First-principles data

a freestanding ZnO thin film with (10-10) orientation and 6 cation layers derived from the wurtzite structure (P63mc) (both in-plane lattice parameters strained by +2%, bare faces) was studied in one-shot HSE06 on r²SCAN+rVV10 orbitals and geometries (remark: not checked against measurements), where its surface energy (mean of both faces, relative to the equally strained crystal) equals 0.91 J/m2, its energy relative to the bulk wurtzite (P63mc) phase without strain equals 172.9 meV per cation and its energy of the equally strained crystal that it was cut from relative to the bulk wurtzite (P63mc) phase without strain equals 6.8 meV per cation. a t-HfO2 (101) slab in vacuum (P42/nmc, 8 cation layers) ((a, b, c) = (3.6, 3.6, 5.2) Å for indexing, 2:1 F-for-O exchange on both faces, 4 O replaced per face per 45 Å² cell) was studied in PBEsol on r²SCAN+rVV10 geometries (remark: not checked against measurements; it may have no barrier to the lower form; only metastable), where its surface energy (mean of both faces, relative to the crystal and free HF and H2O at 0 K) equals -0.78 J/m2, its energy relative to the bulk monoclinic (P21/c) phase and free HF and H2O at 0 K equals -1.8 meV per cation, its energy change from the bare film (per O replaced by 2 F, taking up HF and giving off H2O, negative if favorable) equals -1.412 eV and its magnitude of the difference between its faces' vacuum levels equals 0.14 eV. a free-standing (101) film of 8 cation layers cut from polar orthorhombic (Pca21) Hf0.5Zr0.5O2 (polar axis c, Hf and Zr in alternate planes, with 1 × (F⁻ added on the positive face and O replaced by F on the negative face) per 37 Å² cell) was studied in HSE06 on r²SCAN+rVV10 geometries (remark: not checked against measurements), where its surface energy (mean of both faces, relative to the crystal and free HF and H2O at 0 K) equals 0.96 J/m2, its energy relative to the bulk monoclinic (P21/c) phase and free HF and H2O at 0 K equals 343.2 meV per cation, its energy of the crystal that it was cut from relative to the bulk monoclinic (P21/c) phase equals 66.5 meV per cation, its energy change from the bare film (per pair of charges put on the faces, taking up HF and giving off H2O, negative if favorable) equals -3.822 eV, its vacuum level at the polarization's positive face minus that at its negative face equals -0.48 eV and its change in ionisation energy from the bare film (from the bulk band edge, mean of both faces) equals 0.64 eV. Within optB88-vdW//rev-vdW-DF2, the (100) surface of VAl3 in I4/mmm (axes: 3.8 × 3.8 × 8.3 Å) (remark: not checked against measurements) is found to have a surface energy of 1.92 J/m2. the (100) NiSi2 surface in Fm-3m, #225 (outer planes as cut: Ni/Si2/Ni/Si2 at depths of 0.0/1.4/2.7/4.1 Å) was studied in optB88-vdW//rev-vdW-DF2 (remark: not checked against measurements; in this method the crystal is unstable against its neighbouring phases), where its surface energy (at mid-range chemical potentials) equals 1.68 J/m2. the (557) Rh surface in Fm-3m, #225 (vicinal to (111), no surface reconstruction) was studied in DFT-PBEsol (remark: not checked against measurements), where its surface energy equals 2.67 J/m2. Within r²SCAN+rVV10//rev-vdW-DF2, the (001) surface of CuAl in C2/m (outer planes as cut: Cu/Cu/Al/AlCu at depths of 0.0/0.1/1.3/1.4 Å, axes: 12.1 × 4.1 × 6.9 Å) (remark: not checked against measurements) is found to have a surface energy (at mid-range chemical potentials) of 2.03 J/m2. Within r²SCAN+rVV10 on rescaled PBEsol geometries, the (223) surface of Al3Sc (L12 structure, unreconstructed, vicinal to (111), lowest-energy edge termination in PBEsol at midway chemical potentials, whose least coordinated atom is Sc with 7 neighbours, with 0.33 more Sc atoms per period than the crystal and its terraces would have) (remark: not checked against measurements) is found to have a surface energy (chemical potentials midway between the pure elements' limits) of 1.61 J/m2. an M-phase (P21/c) ZrO2 (100) film with 8 layers of metal ions and vacuum on both sides (clean slab) was studied in one-shot HSE06 on r²SCAN+rVV10 orbitals and geometries (remark: not checked against measurements), where its surface energy (mean of both faces) equals 1.63 J/m2 and its energy relative to the bulk monoclinic (P21/c) phase equals 351.5 meV per cation. The (102) surface of IrSi in Pnma (outer planes as cut: Ir/Si/Ir/Si at depths of 0.0/0.6/0.9/1.0 Å, axes: 5.6 × 3.3 × 6.3 Å) was studied in optB88-vdW//rev-vdW-DF2 (remark: not checked against measurements), where its surface energy equals 2.27 J/m2. Within HSE06 on r²SCAN+rVV10 geometries, a free-standing (0001) film of 8 cation layers cut from layered hexagonal (P63/mmc) AlN (indices based on a 3.3 × 3.3 × 4.1 Å unit cell, bare surfaces) (remark: not checked against measurements) is found to have a surface energy (mean of both faces) of 0.88 J/m2, an energy relative to the bulk wurtzite (P63mc) phase of 356.9 meV per cation, an energy of the crystal that it was cut from relative to the bulk wurtzite (P63mc) phase of 227.8 meV per cation and a magnitude of the difference between its faces' vacuum levels of 0.00 eV. a free-standing (100) film of 8 cation layers cut from anatase (I41/amd) TiO2 (2×1 cell, with 4 HCl taken up on each face per 72 Å² cell) was studied in one-shot HSE06 on r²SCAN+rVV10 orbitals and geometries (remark: not checked against measurements), where its surface energy (mean of both faces, relative to the crystal and free HCl at 0 K) equals -0.17 J/m2 and its energy change from the bare film (per HCl taken up, negative if favorable) equals -0.968 eV. a free-standing (01-11) film of 6 cation layers cut from hexagonal (P-3m1) La2O3 (indexed on a 3.9 × 3.9 × 6.1 Å cell, in-plane lattice relaxed, with areas as cut, bare) was studied in r²SCAN+rVV10 (remark: not checked against measurements), where its surface energy (mean of both faces) equals 0.91 J/m2, its energy relative to the bulk hexagonal (P-3m1) phase equals 258.1 meV per cation and its magnitude of the difference between its faces' vacuum levels equals 0.00 eV. Within optB88-vdW//rev-vdW-DF2, the (0001) surface of VSi2 in P6222 (remark: not checked against measurements) is found to have a surface energy of 2.18 J/m2. Within r²SCAN+rVV10//rev-vdW-DF2, the (10-12) NbSi2 surface in P6422, #181 (outer planes as cut: Nb/Nb/Si/Si at depths of 0.0/0.4/0.5/0.8 Å) (remark: not checked against measurements) is found to have a surface energy (at mid-range chemical potentials) of 3.06 J/m2. a free-standing (210) film of 16 cation layers cut from rock salt (Fm-3m) MgO (2×1 cell, with 4 H2O taken up on each face per 39 Å² cell) was studied in r²SCAN on r²SCAN+rVV10 geometries (remark: the same calculation in r2SCAN+rVV10 missed its lab check), where its surface energy (mean of both faces, relative to the crystal and free H2O at 0 K) equals -0.60 J/m2 and its energy change from the bare film (per H2O taken up, negative if favorable) equals -1.507 eV. The (110) surface of CoSi in P213 (outer planes as cut: CoSi/Si/Si/CoSi at depths of 0.0/0.6/1.0/1.6 Å) was studied in optB88-vdW//rev-vdW-DF2 (remark: not checked against measurements), where its surface energy (at mid-range chemical potentials) equals 2.30 J/m2. Within r²SCAN+rVV10, an unsupported ultrathin film of alpha-phase Al2O3 (corundum, R-3c) consisting of 12 cation layers parallel to (10-10) (clean surfaces, biaxial strain ε = -2%, indices of the 4.8 × 4.8 × 13.0 Å bulk cell) (remark: not checked against measurements) is found to have a surface energy (mean of both faces, relative to the equally strained crystal) of 2.57 J/m2, an energy relative to the bulk α (corundum, R-3c) phase without strain of 425.5 meV per cation, an energy of the equally strained crystal that it was cut from relative to the bulk α (corundum, R-3c) phase without strain of 29.7 meV per cation and a magnitude of the difference between its faces' vacuum levels of 0.00 eV. the (001) NiSi surface in Pnma, #62 (outer planes as cut: Ni/Ni/Si/Si at depths of 0.0/0.7/1.3/2.2 Å, axes: 5.2 × 3.4 × 5.6 Å) was studied in optB88-vdW//rev-vdW-DF2 (remark: not checked against measurements), where its surface energy (at mid-range chemical potentials) equals 2.67 J/m2. a freestanding 10-cation-layer (-201) slab cleaved from bulk C2/m β-Ga2O3 (indices based on a 12.2 × 3.0 × 5.8 Å unit cell, bare surfaces) was studied in one-shot HSE06 on r²SCAN+rVV10 orbitals and geometries (remark: not checked against measurements), where its surface energy (mean of both faces) equals 0.95 J/m2 and its energy relative to the bulk β (C2/m) phase equals 132.7 meV per cation. Within LDA on rescaled PBEsol geometries, the (2 1 -1) surface plane of WSi2 (C11b structure, unreconstructed, vicinal to (110), third lowest-energy edge termination in PBEsol at midway chemical potentials, whose least coordinated atom is W with 5 neighbours, with 1 fewer Si atom per period than the crystal and its terraces would have) (remark: not checked against measurements) is found to have a surface energy (chemical potentials midway between the pure elements' limits) of 3.56 J/m2. Within rev-vdW-DF2, the (001) Rh2Si surface in Pnma, #62 (outer planes as cut: Si/Rh/Rh/Si at depths of 0.0/0.3/1.3/1.6 Å, axes: 5.5 × 3.9 × 7.4 Å) (remark: not checked against measurements) is found to have a surface energy (at mid-range chemical potentials) of 2.34 J/m2, a surface energy (Si-poor limit) of 2.52 J/m2 and a surface energy (Si-rich limit) of 2.16 J/m2. Within r²SCAN+rVV10 on rescaled PBEsol geometries, the (5 -1 1) surface plane of Al in Fm-3m, #225 (vicinal to (100), no surface reconstruction) (remark: not checked against measurements) is found to have a surface energy of 1.30 J/m2. the (100) TiSi surface in Pnma, #62 (outer planes as cut: Si/Ti/Ti/Si at depths of 0.0/0.9/1.8/2.7 Å, axes: 6.5 × 3.6 × 5.0 Å) was studied in optB88-vdW//rev-vdW-DF2 (remark: not checked against measurements), where its surface energy equals 2.62 J/m2.